## PdCo, (0001) thin film, about 8 Å thick ({111} on the underlying cubic axes)
GGA-PBEsol results
lattice constant a: 2.637 Å
mean distance to the nearest neighbour: 2.498 Å
height between the outermost atoms: 6.067 Å